DFT results

According to DD-PBE0 on HSE06 geometries, the carbon–boron complex (C$_\text{N}$–B$_\text{Al}$) in wurtzite AlN (charge 0, spin 1/2, about C1 symmetry, nucleus: Al with 3 N at 1.87 to 1.91 Å and 1 C at 2.02 Å, 2.02 Å from the atom with the most spin) has a quadrupole coupling eQVzz/h of ²⁷Al of 4.02 MHz and a net spin on the atom (in its Voronoi cell) of 0.028 electrons.